PBE+D3(BJ) predicts that Hf$_3$VS$_8$ (space group No. 10) (-2% uniaxial deformation along [010]) has a longest V–neighbour distance in the first coordination sphere of 2.429 Å and a mean transverse strain ε$_{trans}$ of 0.358 %.